* amorphous SiO2 with 4.1 OH per 100 Å² of surface, hydridodimethylaluminium adsorbed on a full inhibitor layer of (dimethylamino)trimethylsilane (bound by SiMe3(NMe2) + H* → SiC3H9* + C2H7N; 2.8 per nm²), less one molecule per cell,, 1.45 nm² slab cell, gas phase at 10 Pa: transition-state theory on r2SCAN+rVV10 (remark: not checked against measurements; one patch of a glass that a learned potential made; the slab has a lower form; with estimated vibrations) log₁₀ of the equilibrium fractional surface coverage of the undissociated molecule at 250 °C, reactions excluded -5.4
* bare TiN(100) slab, reaction Ru(tmm)(CO)3 → Ru(tmm)(CO)2* + CO* (Ru(tmm)(CO)3 = tricarbonyl(trimethylenemethane)ruthenium) at a full inhibitor layer of phenylphosphonic acid (bound by PhPO3H2 → PC6H6O3* + ½ H2; 4.5 per nm²), less one molecule per cell,, 1.78 nm² slab cell, gas phase at 10 Pa: transition-state theory on optB88-vdW//r2SCAN+rVV10 (remark: not checked against measurements; a higher saddle may lie on the way; from a constrained structure, not a true saddle; with estimated vibrations) log10 of the net rate per site in s⁻¹ at 150 °C, ignoring competing reactions -26.8, log10 of the net rate per site in s⁻¹ at 250 °C, ignoring competing reactions -22.1, log10 of the net rate per site in s⁻¹ at 350 °C, ignoring competing reactions -18.9
* amorphous HfO2 with 6.7 OH per 100 Å² of surface, reaction O-[C3H9Si]* + ZnEt2 → O-ZnEt* + [C3H9Si]Et (ZnEt2 = diethylzinc) at a full inhibitor layer of (dimethylamino)trimethylsilane (bound by SiMe3(NMe2) + H* → SiC3H9* + C2H7N; 2.5 per nm²), 1.19 nm² slab cell, gas phase at 10 Pa: transition-state theory on r2SCAN+rVV10 (remark: not checked against measurements; one patch of a glass that a learned potential made; with estimated vibrations) log10 of the net rate per site in s⁻¹ at 150 °C, ignoring competing reactions -20.4, log10 of the net rate per site in s⁻¹ at 250 °C, ignoring competing reactions -16.8, log10 of the net rate per site in s⁻¹ at 350 °C, ignoring competing reactions -14.4
* bare tungsten(110), reaction Y(MeCp)3 → C18H20Y* + H* (by C-H scission; Y(MeCp)3 = tris(methylcyclopentadienyl)yttrium), 1.13 nm² slab cell, gas phase at 10 Pa: transition-state theory on rev-vdW-DF2//r2SCAN+rVV10 (remark: this method missed its lab check on sticking probabilities; crowded by its periodic images; the adsorbed molecule has a nearly broken bond) log10 of the net rate per site in s⁻¹ at 150 °C, ignoring competing reactions 4.2, log10 of the net rate per site in s⁻¹ at 250 °C, ignoring competing reactions 4.1, log10 of the net rate per site in s⁻¹ at 350 °C, ignoring competing reactions 4.1, log10 of the net rate per site in s⁻¹ at 450 °C, ignoring competing reactions 4.0
* a-Si3N4 with 4.3 NH2/nm² and 4.3 NH/nm², reaction [C7H5O2]* + Hf(NMe2)4 → NMe2* + [C7H5O2]Hf(NMe2)3 (Hf(NMe2)4 = tetrakis(dimethylamido)hafnium) at a full inhibitor layer of benzoic acid (bound by PhCOOH + NH2* → C7H5O2* + NH3; 4.3 per nm²), less one molecule per cell,, 1.16 nm² supercell: optB88-vdW//r2SCAN+rVV10 (remark: not checked against measurements; from a constrained structure, not a true saddle; its edge-sharing tetrahedra may be unusually reactive; one patch of a glass that a learned potential made; the slab has a lower form) ΔETS (vs. separated reactants) 3.49 eV, Ea from the adsorbed state 4.49 eV
* bare Ru(0001), reaction SiC2H5Cl2* → SiCH3Cl* + CH2* + Cl* at a full inhibitor layer of dichlorodimethylsilane (bound by SiMe2Cl2 → SiC2H5Cl2* + ½ H2; 2.5 per nm²), 1.57 nm² cell: transition-state theory on rev-vdW-DF2//r2SCAN+rVV10 (remark: r2SCAN+rVV10 missed its lab check on layers' densities and losses; for a layer that isn't crowded; no saddle was found; some of the layer's molecules broke further as it was packed; with estimated vibrations) log10 of the forward rate per site in s⁻¹ at 250 °C, ignoring the reverse reaction 13.0
* bare cobalt(0001), reaction C2H5O* + H2O → EtOH + OH* at a full inhibitor layer of ethanol (bound by EtOH → C2H5O* + ½ H2; 5.4 per nm²), 1.47 nm² supercell: rev-vdW-DF2//r2SCAN+rVV10 (remark: r2SCAN+rVV10 missed its lab check on layers' densities and losses) reaction energy with the products still adsorbed, referenced to the separated reactants 0.16 eV, E(separated products) − E(separated reactants) 0.55 eV, desorption energy of the gaseous by-product 0.40 eV
* disordered RuO2 layer on Ru(0001), with 3.8 OH per nm² (a model of ruthenium's native oxide), reaction MoCl5 → MoCl4* + Cl* at a full inhibitor layer of butanethiol (bound by BuSH + OH* → C4H9S* + H2O; 3.8 per nm²), less one molecule per cell,, 1.57 nm² cell: rev-vdW-DF2//r2SCAN+rVV10 (remark: not checked against measurements; from a constrained structure, not a true saddle; its electronic state is in doubt; one patch of a glass that a learned potential made; the reference layer relaxed to a lower form; the top may be a constrained point on the way into the layer) ΔETS (vs. separated reactants) -0.69 eV, ΔETS, inhibited minus uninhibited surface, each at its best site 1.06 eV
* bare copper(111), reaction C6H9* + H2O → BuCCH + OH* at a full inhibitor layer of 1-hexyne (bound by BuCCH → C6H9* + ½ H2; 6.1 per nm²), 1.48 nm² supercell: optB88-vdW//r2SCAN+rVV10 (remark: r2SCAN+rVV10 missed its lab check on layers' densities and losses) ΔETS (vs. separated reactants) 0.80 eV, reaction energy with the products still adsorbed, referenced to the separated reactants 0.23 eV
* bare molybdenum(110), reaction C8H17S* + H2 → OctSH + H* at a full inhibitor layer of 1-octanethiol (bound by OctSH → C8H17S* + ½ H2; 5.9 per nm²), 1.54 nm² supercell: rev-vdW-DF2//r2SCAN+rVV10 (remark: r2SCAN+rVV10 missed its lab check on layers' densities and losses) reaction energy with the products still adsorbed, referenced to the separated reactants 0.23 eV, E(separated products) − E(separated reactants) 2.64 eV, desorption energy of the gaseous by-product 2.41 eV
* (NH2 + H)/Si(100)-(2×1) (1 NH2 and 1 H per dimer, all NH2 on the same side of the row), reaction Ru(tmm)(CO)3 → Ru(tmm)(CO)2* + CO (Ru(tmm)(CO)3 = tricarbonyl(trimethylenemethane)ruthenium) at a full inhibitor layer of butanethiol (bound by BuSH + NH2* → C4H9S* + NH3; 3.4 per nm²), less one molecule per cell,, 1.18 nm² slab cell, gas phase at 10 Pa: transition-state theory on rev-vdW-DF2//r2SCAN+rVV10 (remark: not checked against measurements; an unconfirmed saddle; with estimated vibrations) common logarithm of the forward reaction rate coefficient (per second, from the adsorbed state) at 250 °C -4.1